Calculated properties

Within r2SCAN+rVV10, RbKSeS [P3m1] is found to have an abs(C$_{Q}$) for S of 46.1 MHz and a highest zero-field quadrupole resonance frequency of the S nuclei of 23.1 MHz. orthorhombic ScRuSn [Cmcm] was studied in r2SCAN meta-GGA, where its abs(C$_{Q}$) for Ru equals 26.4 MHz, its highest zero-field quadrupole resonance frequency of the Ru nuclei equals 7.84 MHz, its V$_{zz}$(Sn) equals -7.73 ×10²¹ V/m² and its Sn-site field-gradient asymmetry parameter equals 0.32. Within r2SCAN meta-GGA, orthorhombic NaLiCe$_{2}$S$_{4}$ [Imma] is found to have an abs(C$_{Q}$) for Li of 0.0053 MHz and a highest zero-field quadrupole resonance frequency of the Li nuclei of 0.0027 MHz. tetragonal Ni$_{6}$AlSb [P4/mmm] was studied in r2SCAN meta-GGA, where its abs(C$_{Q}$) for Sb equals 57.0 MHz and its highest zero-field quadrupole resonance frequency of the Sb nuclei equals 17.1 MHz. NbVP [P-62m] was studied in r2SCAN meta-GGA, where its abs(C$_{Q}$) for V equals 1.64 MHz and its highest zero-field quadrupole resonance frequency of the V nuclei equals 0.320 MHz. orthorhombic TiAsS [Immm] was studied in r2SCAN meta-GGA, where its abs(C$_{Q}$) for As equals 126 MHz, its highest zero-field quadrupole resonance frequency of the As nuclei equals 65.0 MHz, its V$_{zz}$(S) equals -1.12 ×10²¹ V/m², its S-site field-gradient asymmetry parameter equals 0.56, its abs(C$_{Q}$) for S equals 1.88 MHz and its highest zero-field quadrupole resonance frequency of the S nuclei equals 0.986 MHz. Within r2SCAN meta-GGA, tetragonal CaIrPdGe$_{2}$ [I$\bar{4}$m2] is found to have an abs(C$_{Q}$) for Pd of 42.6 MHz, a highest zero-field quadrupole resonance frequency of the Pd nuclei of 12.8 MHz, a V$_{zz}$(Ge) of -4.86 ×10²¹ V/m², a Ge-site field-gradient asymmetry parameter of 0.35, an abs(C$_{Q}$) for Ge of 23.0 MHz and a highest zero-field quadrupole resonance frequency of the Ge nuclei of 3.80 MHz. Within r2SCAN meta-GGA, ZrMn2BC [Cmcm] is found to have an abs(C$_{Q}$) for Mn of 26.8 MHz, a highest zero-field quadrupole resonance frequency of the Mn nuclei of 7.47 MHz, a V$_{zz}$(B) of 0.78 ×10²¹ V/m², a B-site field-gradient asymmetry parameter of 0.46, an abs(C$_{Q}$) for B of 0.766 MHz and a highest zero-field quadrupole resonance frequency of the B nuclei of 0.396 MHz. Within r2SCAN meta-GGA, tetragonal MnPt$_{6}$Al [P4/mmm] is found to have an abs(C$_{Q}$) for Al of 0.662 MHz and a highest zero-field quadrupole resonance frequency of the Al nuclei of 0.199 MHz. Within r2SCAN meta-GGA, orthorhombic CaIrSb [Pnma] is found to have an abs(C$_{Q}$) for Sb of 162 MHz and a highest zero-field quadrupole resonance frequency of the Sb nuclei of 48.7 MHz. tetragonal La$_{2}$Co$_{4}$GaGe$_{3}$ [P$\bar{4}$m2] was studied in r2SCAN meta-GGA, where its abs(C$_{Q}$) for Ga equals 24.8 MHz and its highest zero-field quadrupole resonance frequency of the Ga nuclei equals 12.4 MHz. LaMgAu₄Ga₂ [R3̄m] was studied in r2SCAN meta-GGA, where its abs(C$_{Q}$) for Mg equals 3.66 MHz, its highest zero-field quadrupole resonance frequency of the Mg nuclei equals 1.10 MHz, its V$_{zz}$(Ga) equals 2.27 ×10²¹ V/m², its Ga-site field-gradient asymmetry parameter equals 0.00, its abs(C$_{Q}$) for Ga equals 9.38 MHz and its highest zero-field quadrupole resonance frequency of the Ga nuclei equals 4.69 MHz.